Simulation summary

| Crystal | Symmetry | Functional | Volume [Å³ per atom] |
|---|---|---|---|
| MoFeGa6 intermetallic | P4_12_12 | DFT (r2SCAN) | 17.8 |